Computed values

compound, symmetry, theory, "bandgap difference (lowest direct − fundamental, DD-r2SCANH) [eV]"
barium metatantalate, P-31m, DD-r2SCANH with spin-orbit coupling, 0.18
RbVO2(OH)2, Fdd2, DD-r2SCANH with spin-orbit coupling, 0.00
La3AsS3, R3c, DD-r2SCANH with spin-orbit coupling, 0.00
K2ZnH4, P21/m, DD-r2SCANH with spin-orbit coupling, 0.14
Rb3TlCl4 (rubidium thallium chloride), Im-3m, DD-r2SCANH with spin-orbit coupling, 0.00
Li3AgO2 (lithium silver oxide), Iba2, DD-r2SCANH with spin-orbit coupling, 0.34
Tl3BiO3, Cm, DD-r2SCANH with spin-orbit coupling, 0.37
CaIF, P4/nmm, DD-r2SCANH with spin-orbit coupling, 0.12
cubic antiperovskite lithium oxychloride, -, DD-r2SCANH, 0.00
monazite-type BiPO4, P21/c, DD-r2SCANH with spin-orbit coupling, 0.08
BaSrF4, P4/nmm, DD-r2SCANH with spin-orbit coupling, 0.13
K4CdBeO4 (potassium cadmium beryllium oxide), I222, DD-r2SCANH with spin-orbit coupling, 0.23